Simulation summary

AgTi4Zn (space group P4/mmm) by LDA => calculated band-gap energy 0.00 eV
Al9Mo2Ti (space group Fmmm) by WC => calculated band-gap energy 0.00 eV